Calculated properties

With r2SCAN, we obtain for La2Rh4GaSb3 [P-4m2] a total spin mag. moment incl. SO coupling of 0.57 μB per formula unit.